Computed values

Crystal & Symmetry & Case & Method & Remark & Result \\
\hline
tetragonal Zr$_2$AuAl$_2$ & No. 127 & - & EAM (force field) & - & C$_{11}$ 53.61 GPa; C$_{12}$ 146.0 GPa; C$_{13}$ 97.54 GPa; C$_{33}$ 107.5 GPa; C$_{44}$ 28.40 GPa \\
cubic ScZrNi$_2$ & No. 225 & - & SevenNet-l3i5 (machine-learned potential) & - & ΔH$_f$ -0.45 eV/atom \\
monoclinic NbV$_3$O$_{10}$ & No. 6 & - & DFT-PBEsol & doubtful: it relaxed to a cell whose proportions differ from the given one's by over 8% & bulk modulus 100 GPa \\
monoclinic PdV$_2$S$_2$Se$_4$ & No. 12 & nanosheet, 1-layer & optPBE-vdW & - & electronic DOS in a window of about ±0.2 eV centered on the Fermi energy 0.265 states/eV per atom \\